Calculated properties

| Compound | Symmetry | Theory | Remark | Formation energy from the elements [eV/atom] | measured |
|---|---|---|---|---|---|
| B1 silver(I) bromide | - | DFT-PBEsol | - | -0.27 | formation enthalpy -100.37 kJ/mol (298 K) |
| Fe2Mo3O8 | P63mc | DFT-PBE | - | -1.63 | - |
| orthorhombic copper cadmium germanium sulfide | - | DFT-PBEsol | - | -0.44 | - |
| NaInO2 | R-3m | DFT-PBEsol | - | -1.70 | - |
| Ba2 O7 Si2 Zn1 | C2/c | PBE+D3 | - | -2.81 | - |
| MgBr2 | P-3m1 | RPBE | - | -1.48 | formation enthalpy -524.26 kJ/mol (hexagonal, 298.15 K) |
| pyrochlore silver metaantimonate | - | rev-vdW-DF2 | - | -1.04 | - |
| cubic double perovskite barium zinc tungstate | - | r²SCAN+rVV10, corrected for spin-orbit coupling | - | -2.77 | - |
| cerium monosulfide (CeS) | Fm3̄m | vdW-DF-cx | - | -2.11 | formation enthalpy -456.47 kJ/mol (298 K) |
| vanadium trichloride (VCl₃) | R3̄ | PET-OMat (a learned potential that was trained on PBE), at its own relaxed structure and not DFT's | - | -1.25 | formation enthalpy -573 kJ/mol, or -1.48 eV/atom (298 K) |
| PbF2 | Fm-3m | optB86b-vdW | - | -2.46 | formation enthalpy -675.99 kJ/mol (beta, 298.15 K) |
| bismuth copper selenium oxide (BiCuOSe) | P4/nmm | revPBE | - | -0.56 | - |
| sodium tetrahydroborate (NaBH₄) | P4₂/nmc | vdW-DF3-opt2 | - | -0.35 | NaBH4 (Fm-3m): formation enthalpy -0.3258 eV/atom (298 K) |
| chalcopyrite silver aluminium telluride | - | r²SCAN+rVV10, corrected for spin-orbit coupling | - | -0.39 | - |
| calcite-type zinc(II) carbonate | - | optB86b-vdW | - | -1.54 | formation enthalpy -810.7 kJ/mol, or -1.68 eV/atom (298 K) |
| rocksalt rubidium chloride | Fm3̄m | vdW-DF-cx | - | -2.11 | formation enthalpy -103.99 kcal/mol (298 K) |
| F1 O5 Pb1 Se1 V1 | Pbca | DFT-PBEsol | - | -1.75 | - |
| β-Ag₈SnSe₆ | - | r²SCANh | it relaxed far from the starting structure | -0.25 | formation enthalpy -320.4 kJ/mol (298 K, EMF) |
| hambergite (Be₂(BO₃)(OH)) | - | r²SCAN+rVV10 | - | -2.57 | - |
| chalcopyrite MgSiP2 | I-42d | LAK | - | -0.54 | - |
| Ge3 Na1 P3 | Pmc2₁ | rev-vdW-DF2 | - | -0.18 | - |
| Cu1 In3 K2 Se6 | C2/c | r²SCAN0 | - | -1.03 | - |
| cadmium monoantimonide (CdSb) | Pbca | r²SCAN, corrected for spin-orbit coupling | - | -0.10 | formation enthalpy -14.4 kJ/mol (298 K) |
| tetragonal bismuthyl chloride | P4/nmm | vdW-DF2 | - | -1.46 | formation enthalpy -87.7 kcal/mol, or -1.27 eV/atom (298 K) |